Calculated properties

Calculations on a-GeSiO$_{4}$ in contact with 4H-SiC with r2SCAN with hybrid band edges (remark: a learned potential made the glass) yield a valence band offset (VBO, hole barrier) of 3.893 eV.